Computed values

## MgCaP2Se6 (space group #146), ultrathin sheet, number of layers: 1
MGGAC results
mh* (harmonic average over directions): 0.992 m_e